First-principles data

crystal  system  method  remark  segregation energy from its most stable site in bulk Ru (negative if bound) [eV]
interstitial carbon at an asymmetric 86° grain boundary in hexagonal close-packed ruthenium, boundary planes (8 -9 1 5)/(4 -3 -1 -15)  ML-potential energy ranking 3 of 84 (1 = lowest energy), solute loading 0.97 atoms per nm²  RPBE  not checked against measurements  -1.19